Zn2FeInO5 in P63/mmc / r²SCAN+U / stabilization energy of the most stable spin configuration found, collinear or not, relative to the trial's own configuration: 15.3 meV per magnetic atom / energy gain of noncollinear order at fixed geometry: 18.6 meV per magnetic atom / relative spin angle θ for the closest neighbors that are not collinear: 120 degrees / noncollinear (NCL) energy gain ΔE vs. the lowest collinear (CL) state: 15.3 meV per magnetic atom / E(lowest coplanar or collinear) − E(noncoplanar): 0.0 meV per magnetic atom / stabilization energy of the lowest collinear or noncollinear state relative to the ferromagnet: 220 meV per magnetic atom